According to LDA, HfCrPt6 in P4/mmm has a density of electronic states g(E) within roughly 0.2 eV on either side of the Fermi level of 0.997 states/eV per atom, a spin polarisation near the Fermi level of 56.09 % and a largest atomic spin magnetic moment of 3.000 Bohr magnetons.